Relaxed structures from a DFT study of CoCp2 adsorbed on AlN(0001), with NH2 on three in four of the top Al atoms and NH3 on the rest

They can include metastable forms and reference structures, such as a clean host or a free molecule. Learned potentials proposed many of the starting structures, and made any amorphous part.

A slab (Al48C10CoH46N60, net moment 1 μB), relaxed in r2SCAN+rVV10 with the first 57 atoms held:
165
Lattice="10.7517 0 0 -5.3759 9.3113 0 0 0 33" pbc="T T F"
H 1.787 0.009 5
H -0.886 1.552 5
H 1.786 3.095 5
H 7.163 3.113 5
H 4.49 4.656 5
H 1.787 6.216 5
H 7.163 6.199 5
H -0.885 7.759 5
H 1.787 9.303 5
N 7.169 0.002 6.022
N 4.48 1.552 6.023
N 9.854 1.552 6.022
N 1.793 3.106 6.022
N 7.169 3.103 6.022
N -0.896 4.656 6.023
N 4.478 4.656 6.022
N -3.583 6.209 6.023
N 1.793 6.206 6.022
N -0.897 7.76 6.023
N 4.48 7.759 6.023
N -3.583 9.31 6.023
Al 3.621 0.063 6.587
Al 0.896 1.552 6.617
Al 6.199 1.552 6.587
Al 3.62 3.041 6.587
Al -1.755 3.167 6.587
Al 0.823 4.656 6.587
Al 6.272 4.656 6.617
Al -1.755 6.144 6.587
Al 3.62 6.271 6.587
Al 0.896 7.76 6.617
Al 6.199 7.759 6.587
Al 3.621 9.248 6.587
N 3.584 0 8.482
N 8.96 0 8.482
N 0.896 1.552 8.482
N 6.272 1.552 8.482
N -1.792 3.104 8.482
N 3.584 3.104 8.482
N 0.896 4.656 8.482
N 6.272 4.656 8.482
N -1.792 6.207 8.482
N 3.584 6.207 8.482
N -4.48 7.759 8.482
N 0.896 7.759 8.482
Al 1.792 0 9.07
Al 7.168 0 9.07
Al -0.896 1.552 9.07
Al 4.48 1.552 9.07
Al 1.792 3.104 9.07
Al 7.168 3.104 9.07
Al -0.896 4.656 9.07
Al 4.48 4.656 9.07
Al -3.584 6.207 9.07
Al 1.792 6.207 9.07
Al -0.896 7.759 9.07
Al 4.48 7.759 9.07
N 1.791 0.007 10.945
N 7.162 6.202 10.946
N -0.889 7.757 10.945
N -0.893 1.548 10.952
N 4.481 1.554 10.958
N 1.787 3.103 10.951
N 7.169 3.108 10.951
N -0.894 4.654 10.958
N 4.483 4.652 10.951
N 1.794 6.213 10.951
N 4.478 7.759 10.958
N 1.788 9.309 10.952
Al 8.954 0.003 11.568
Al 0.895 1.554 11.582
Al 6.279 1.556 11.567
Al 3.576 3.108 11.566
Al 8.96 3.096 11.567
Al 0.903 4.661 11.566
Al 6.271 4.653 11.582
Al -1.798 6.211 11.552
Al 3.586 6.199 11.567
Al -4.474 7.762 11.552
Al 0.898 7.759 11.583
Al -1.792 9.304 11.552
N -1.804 6.211 13.426
N -4.47 7.768 13.426
N -1.789 9.298 13.427
N 0.896 1.554 13.461
N 6.277 1.563 13.451
N -1.783 3.094 13.451
N 3.564 3.1 13.451
N 0.903 4.675 13.451
N 6.27 4.653 13.461
N 3.598 6.193 13.452
N 0.897 7.759 13.462
N 3.573 9.307 13.453
Al 4.476 1.546 13.964
Al -0.899 4.663 13.965
Al 4.49 7.757 13.97
Al 1.802 0.004 14.059
Al 7.155 0.004 14.09
Al 9.859 1.538 14.089
Al 1.769 3.111 14.085
Al 7.179 3.113 14.093
Al 4.486 4.632 14.088
Al 1.81 6.225 14.086
Al 7.16 6.212 14.059
Al -0.899 7.749 14.062
N 1.874 0.106 15.919
N 7.006 0.054 15.937
N 9.895 1.381 15.934
N 4.426 1.464 15.89
N 1.581 3.165 15.928
N 7.3 3.216 15.935
N 4.536 4.447 15.928
N -0.931 4.748 15.895
N 7.046 6.234 15.92
N 1.962 6.359 15.928
N -0.837 7.626 15.922
N 4.588 7.75 15.902
H 1.01 0.55 16.232
H 5.211 0.878 16.203
H 3.522 1.022 16.157
H -1.83 4.367 16.216
H 7.073 5.269 16.248
H -0.852 5.756 16.153
H 5.427 7.191 16.169
H -0.004 8.128 16.226
H 4.694 8.724 16.213
H 4.521 2.406 16.277
H -0.155 4.189 16.262
H 3.721 7.35 16.271
H 7.178 0.923 16.422
H 9.057 1.109 16.426
H 7.97 2.652 16.434
H 1.802 4.029 16.402
H 3.696 4.172 16.416
H 2.617 5.741 16.385
H -2.918 6.669 16.386
H -1.587 8.065 16.443
H -3.494 8.526 16.402
H -0.349 2.079 16.462
H 1.889 2.389 16.5
H 6.452 3.317 16.478
H 5.064 5.082 16.512
H 1.146 6.47 16.515
H 1.997 8.584 16.466
H 2.737 0.727 18.235
H -1.44 6.05 18.359
H -0.085 9.188 18.372
H -3.959 6.97 18.532
C 3.326 0.607 19.133
C 4.661 0.163 19.202
C -1.988 6.251 19.267
C -3.298 6.763 19.36
Co -1.998 8.142 20.226
C 2.856 0.818 20.48
C 4.997 0.04 20.591
C -1.461 6.198 20.597
H 1.867 1.156 20.75
C -3.613 6.943 20.756
H -0.461 5.888 20.863
H 0.566 8.999 20.977
H 6.203 7.318 21.142
C 3.912 0.535 21.374
C -2.5 6.54 21.519
H 3.872 0.582 22.451
H -2.41 6.575 22.593
